Calculated properties

When the gold nickel boride Au₂Ni₃B₂ in C2/m is calculated with r2SCAN, the mean bond length between the Au site and its 2 nearest neighbours is 2.404 Å.